Computed values

Formula; Space group; Method; Result
Y4ZnSe3; I4/mmm; DFT-r2SCAN; formation enthalpy -1.64 eV atom⁻¹
FeCO3; C2/c; GW (G0W0 from HSE06); computed E_gap 5.21 eV